RPBE on rescaled PBEsol geometries gives the (5 5 -1) face of cubic copper (Fm-3m) (unreconstructed (110) vicinal) (remark: not checked against measurements) a surface energy of 1.29 J/m².
r2SCAN on r2SCAN+rVV10 geometries gives a freestanding (110)-oriented monoclinic ZrO2 (P21/c) thin film with a thickness of 8 cation layers (5 H2O adsorbed on each surface per 39 Å² cell) (remark: the same calculation in r2SCAN+rVV10 missed its lab check) a surface energy (mean of both faces, relative to the crystal and free H2O at 0 K) of -0.84 J/m² and an energy change from the bare film (per H2O taken up, negative if favorable) of -1.122 eV.
HSE06 on r2SCAN+rVV10 geometries gives a free-standing (001) film of 6 cation layers cut from polar orthorhombic (Pca21) Hf0.5Zr0.5O2 (polar axis c, Hf and Zr in alternate planes, with 1 × (Cl⁻ added on the positive face and H⁺ added on the negative face) per 26 Å² cell) (remark: not checked against measurements) a surface energy (mean of both faces, relative to the crystal and free HCl at 0 K) of 1.10 J/m², an energy relative to the bulk monoclinic (P21/c) phase and free HCl at 0 K of 369.3 meV per cation and an energy of the crystal that it was cut from relative to the bulk monoclinic (P21/c) phase of 67.1 meV per cation.
r2SCAN+rVV10 gives an unsupported ultrathin film of alpha-phase Al2O3 (corundum, R-3c) consisting of 8 cation layers parallel to (0001) (2 adsorbed H2O per face per 20 Å² surface unit cell, indices based on a 4.8 × 4.8 × 13.0 Å unit cell) (remark: this method missed its lab check) a surface energy (mean of both faces, relative to the crystal and free H2O at 0 K) of -0.24 J/m² and an energy change from the bare film (per H2O taken up, negative if favorable) of -1.455 eV.
RPBE//rev-vdW-DF2 predicts that cubic cobalt monosilicide (210) (P213) (outer planes as cut: Co/Si/Si/Co at depths of 0.0/0.1/0.2/0.3 Å) (remark: not checked against measurements) has a surface energy of 2.47 J/m².
r2SCAN+rVV10//rev-vdW-DF2 predicts that tetragonal zirconium trialuminide (101) (I4/mmm) (outer planes as cut: Al/Zr/Al/Al at depths of 0.0/0.5/1.0/1.5 Å, axes: 4.0 × 4.0 × 17.3 Å) (remark: not checked against measurements) has a surface energy (at mid-range chemical potentials) of 1.98 J/m².
LDA on r2SCAN+rVV10 geometries gives a free-standing (101) film of 5 cation layers cut from anatase (I41/amd) TiO2 (bare) (remark: not checked against measurements) a surface energy (mean of both faces) of 0.79 J/m² and a magnitude of the difference between its faces' vacuum levels of 0.01 eV.
optB88-vdW//rev-vdW-DF2 gives tetragonal diplatinum silicide (213) (I4/mmm) (outer planes as cut: Si/Pt/Pt/Si at depths of 0.0/0.3/1.0/1.3 Å, axes: 4.0 × 4.0 × 6.0 Å) (remark: not checked against measurements) a surface energy (at mid-range chemical potentials) of 1.63 J/m².
LDA on r2SCAN+rVV10 geometries gives a freestanding HfO2 membrane with (111) faces and 8 cation layers, derived from the centrosymmetric Pbcn polymorph (hkl relative to a 4.9 Å × 5.7 Å × 5.2 Å cell, unpassivated) (remark: not checked against measurements) a surface energy (mean of both faces) of 1.57 J/m², an energy relative to the bulk monoclinic (P21/c) phase of 480.4 meV per cation, an energy of the crystal that it was cut from relative to the bulk monoclinic (P21/c) phase of 184.9 meV per cation and a magnitude of the difference between its faces' vacuum levels of 0.00 eV.
PBEsol on r2SCAN+rVV10 geometries predicts that a free-standing (10-10) film of 3 cation layers cut from wurtzite (P63mc) AlN (bare) (remark: not checked against measurements; it may have no barrier to the lower form; only metastable) has a surface energy (mean of both faces) of 2.33 J/m², an energy relative to the bulk wurtzite (P63mc) phase of 748.1 meV per cation and a magnitude of the difference between its faces' vacuum levels of 0.01 eV.
RPBE on rescaled PBEsol geometries predicts that the (3 2 -1) face of molybdenum disilicide (C11b structure, unreconstructed, vicinal to (110), second lowest-energy edge termination in PBEsol at midway chemical potentials, whose least coordinated atom is Si with 5 neighbours, with 1 more Si atom per period than the crystal and its terraces would have) (remark: not checked against measurements) has a surface energy (chemical potentials midway between the pure elements' limits) of 2.22 J/m².
LDA on r2SCAN+rVV10 geometries predicts that an unsupported ultrathin film of alpha-phase Ga2O3 (corundum, R-3c) consisting of 7 cation layers parallel to (10-10) (hkl relative to a 5.0 Å × 5.0 Å × 13.4 Å cell, unpassivated) (remark: not checked against measurements) has a surface energy (mean of both faces) of 1.87 J/m², an energy relative to the bulk β (C2/m) phase of 554.3 meV per cation, an energy of the crystal that it was cut from relative to the bulk β (C2/m) phase of -6.1 meV per cation and a magnitude of the difference between its faces' vacuum levels of 0.00 eV.
r2SCAN+rVV10//rev-vdW-DF2 predicts that orthorhombic titanium disilicide (111) (Fddd) (outer planes as cut: Si/Si/Ti/Ti at depths of 0.0/0.9/1.3/2.2 Å, axes: 4.8 × 8.3 × 8.5 Å) (remark: not checked against measurements) has a surface energy of 1.86 J/m².
r2SCAN+rVV10//rev-vdW-DF2 gives the (110) surface of RhSi (Pnma) (outer planes as cut: Si/Rh2/Si/Si at depths of 0.0/0.5/1.0/1.4 Å, axes: 5.6 × 3.1 × 6.4 Å) (remark: not checked against measurements) a surface energy of 2.41 J/m².
optB88-vdW//rev-vdW-DF2 gives cubic trimolybdenum silicide (210) (Pm-3n) (outer planes as cut: Mo/Si/Mo/Mo4Si at depths of 0.0/0.5/1.1/1.6 Å) (remark: not checked against measurements) a surface energy (at mid-range chemical potentials) of 2.73 J/m².
Experiment gives Ta (bcc, Im-3m) a mean surface energy of 2.8 J/m². r2SCAN+rVV10 on rescaled PBEsol geometries gives cubic tantalum (310) (Im-3m) (unreconstructed (110) vicinal) (remark: not checked against measurements) a surface energy of 2.98 J/m².
RPBE on rescaled PBEsol geometries predicts that the (5 -1 1) face of cubic iridium (Fm-3m) (unreconstructed (100) vicinal) (remark: not checked against measurements) has a surface energy of 2.65 J/m².
PBEsol on r2SCAN+rVV10 geometries gives a wurtzite GaN (10-10) slab model (space group P63mc, 4 cation layers, no substrate) (pristine surface) (remark: not checked against measurements) a surface energy (mean of both faces) of 1.77 J/m², an energy relative to the bulk wurtzite (P63mc) phase of 455.4 meV per cation and a magnitude of the difference between its faces' vacuum levels of 0.00 eV.
optB88-vdW//rev-vdW-DF2 gives orthorhombic dinickel silicide (011) (Pnma) (outer planes as cut: Si2/Si2/Ni2/Ni2 at depths of 0.0/0.9/1.1/1.9 Å, axes: 5.0 × 3.7 × 7.0 Å) (remark: not checked against measurements) a surface energy (at mid-range chemical potentials) of 2.18 J/m².
r2SCAN+rVV10//rev-vdW-DF2 predicts that trigonal Ni2Al3 (0001) (P-3m1) (outer planes as cut: Al/Ni/Al/Al at depths of 0.0/0.7/1.7/3.2 Å, axes: 4.0 × 4.0 × 4.9 Å) (remark: not checked against measurements) has a surface energy (at mid-range chemical potentials) of 2.31 J/m².
optB88-vdW//rev-vdW-DF2 predicts that tetragonal pentamolybdenum trisilicide (101) (I4/mcm) (outer planes as cut: Mo/MoSi/Mo/Si at depths of 0.0/0.1/0.2/0.5 Å, axes: 9.7 × 9.7 × 4.9 Å) (remark: not checked against measurements) has a surface energy (at mid-range chemical potentials) of 2.87 J/m².
rev-vdW-DF2 gives orthorhombic platinum silicide (110) (Pnma) (outer planes as cut: Si/Si/Pt2/Si at depths of 0.0/0.4/1.0/1.5 Å, axes: 5.7 × 3.6 × 6.0 Å) (remark: not checked against measurements) a surface energy (at mid-range chemical potentials) of 1.56 J/m², a surface energy (Si-poor limit) of 1.66 J/m² and a surface energy (Si-rich limit) of 1.45 J/m².
r2SCAN+rVV10 gives a free-standing (110) film of 5 cation layers cut from cubic (fluorite, Fm-3m) CeO2 (bare) (remark: not checked against measurements) a surface energy (mean of both faces) of 1.45 J/m², an energy relative to the bulk cubic (fluorite, Fm-3m) phase of 752.9 meV per cation and a magnitude of the difference between its faces' vacuum levels of 0.00 eV.
LDA on r2SCAN+rVV10 geometries predicts that an unsupported 10-cation-layer slab model of the rutile (P42/mnm) GeO2 (001) surface (pristine surface) (remark: not checked against measurements) has a surface energy (mean of both faces) of 2.50 J/m², an energy relative to the bulk rutile (P42/mnm) phase of 605.8 meV per cation and a magnitude of the difference between its faces' vacuum levels of 0.01 eV.